Calculated properties

SCAN+rVV10 predicts that SrLaAsS [R3m] has a calculated Eg (direct) of 1.270 eV. optB88-vdW gives cubic KBiO3 [Pn-3, no. 201] a calculated widest DOS gap near the Fermi level EF of 0.329 eV and a calculated energy gap between occupied and unoccupied states of 0.329 eV. Experimentally, KBiO3 (phase not stated) has a band gap of 2.04 eV. DFT-r2SCAN predicts that Pt substituting for In in In2Ge2O7 [Fd-3m] (1 in 8) has a total spin magnetic moment of the cell of 1 Bohr magnetons and a maximum spin magnetic moment on a single atom of 0.548 Bohr magnetons. r2SCAN+rVV10 gives a substitutional As impurity at the P site (9-fold site) in hexagonal Mn3Ru3ZnP4 [P-6m2, no. 187] (1-in-12 replacement) a density of states within about 0.4 eV of the Fermi energy of 0.444 states/eV per atom, a degree of spin polarisation around EF of -13.05 %, a total spin magnetic moment of the cell of 27.69 Bohr magnetons and a maximum spin magnetic moment on a single atom of 3.182 Bohr magnetons. SG4 predicts that Ge substituting for In (site 2 of 6) in In6Ga2As7Sb [Cm] (1 in 18) has a calculated energy gap between occupied and unoccupied states of 0.000 eV. mBEEF predicts that orthorhombic V4MoSn [Amm2, no. 38] has a density of states within about 0.4 eV of the Fermi energy of 0.875 states/eV per atom. DFT-HSE06 predicts that a substitutional Fe impurity at the Co site in tetragonal Co4PdSe8 [I-4m2, no. 119] (1-in-8 replacement) has a total spin magnetic moment of the cell of 2.964 Bohr magnetons and a maximum spin magnetic moment on a single atom of 2.908 Bohr magnetons. DFT-PBEsol gives a substitutional Ga impurity at the Sn site (site 4 of 5) in monoclinic ordered Sn0.4375Ge0.125Si0.4375 [P2, no. 3] (1-in-14 replacement) a density of states within about 0.4 eV of the Fermi energy of 0.159 states/eV per atom. DFT-PBEsol predicts that a substitutional Cd impurity at the In site (site 3 of 3) in orthorhombic InAlPSb [Pmm2, no. 25] (1-in-6 replacement) (remark: doubtful) has a total spin magnetic moment of the cell of 0.128 Bohr magnetons and a maximum spin magnetic moment on a single atom of 0.021 Bohr magnetons. PBEsol+D3(BJ) gives Rb2HOCl [P21/m] an electron effective mass of 0.43 m_0. HISS gives trigonal TlCrVI6 [P312, no. 149] an electron effective mass of 0.95 m_0. TM gives a substitutional Al impurity at the Ni site (site 6 of 8) in orthorhombic MnFe3Co4Ni8 [Pmm2, no. 25] (12.5% Al doping) (remark: doubtful) a density of states within about 0.4 eV of the Fermi energy of 0.886 states/eV per atom, a degree of spin polarisation around EF of -45.45 %, a total spin magnetic moment of the cell of 12.83 Bohr magnetons and a maximum spin magnetic moment on a single atom of 3.274 Bohr magnetons. DFT-r2SCAN gives hexagonal TiMnGaC [P63mc, no. 186] (remark: doubtful) a bulk modulus K of 110 GPa. DFT-r2SCAN gives the (110) face of tetragonal Pt5Ag4 [I4/mmm, no. 139] (film 12.0 angstroms in thickness) an electron work function of 4.90 eV. DFT-PBEsol gives the (100) face of tetragonal In2AlPAs2 [I-4m2, no. 119] (film 6.2 angstroms in thickness) an electron affinity χ of 4.78 eV. r2SCAN+D3(BJ) predicts that a neutral O vacancy defect (site 4 of 4) in monoclinic CaSb2O4 [C2/m, no. 12] (28-atom simulation cell) has an average displacement of first-nearest-neighbor atoms away from the defect site of -0.085 angstrom and a largest displacement magnitude among host-lattice atoms of 0.348 angstrom.